Calculated properties

1. AlB3N4 [P-6m2, no. 187], at 4 GPa: DFT-LDA volume 9.4 Å³ per atom
2. MnVP2 [Pmn2_1, no. 31], -1% uniaxial strain along [100]: RPBE density of states within about 0.2 eV of the Fermi level 0.756 states/eV per atom